First-principles data

Compound; Symmetry; Functional; B_0 [GPa]
MnPtO₃; R3c; r2SCAN+U; 197